## 4H-silicon carbide, Re_Si defect, 4H polytype, charge +2, spin 1/2, on the quasi-cubic site of Si, about C1 symmetry, nucleus: Si with 4 C at 1.87 to 1.92 Å, 3.17 Å from the atom with the most spin
r2SCAN on HSE06 geometries results
remark: the isotropic part lacks core polarization
isotropic ²⁹Si hyperfine coupling a: -49.5 MHz
axial ²⁹Si hyperfine coupling b (A∥ = a + 2b): -5.27 MHz